DFT results

| Compound | Space group | Theory | Remark | Result |
|---|---|---|---|---|
| Zn6SnSSe6 | R3m | r²SCAN | - | effective mass of electrons 0.17 m0 |
| YRu2Hg3 | P6/mmm | HSE | doubtful | formation enthalpy 0.16 eV per atom |
| MoIr₃Co₂ | C2/m, no. 12 | GGA-PBEsol | - | lowest Γ-point phonon frequency excluding acoustic modes (imaginary reported as negative) 111.2 cm⁻¹ |
| Sn3Se2Te | Cmc21 | HSE | doubtful: it includes the strain energy of another functional's geometry | formation enthalpy -0.29 eV per atom |